DFT results

With ωB97M-V/SMD//B3LYP-D4 with no outer waters, we obtain for aqueous [Ce(NO3)(H2O)7]²⁺ (capped square antiprismatic, doublet, ligand bound by 2 O; ligand, in any protonation state: nitrate) a HOMO energy of -9.298 eV, a LUMO energy (may be a diffuse state) of 0.230 eV, a continuum solvation energy of -1055.0 kJ/mol and a dipole moment (about the center of mass) of 25.07 D.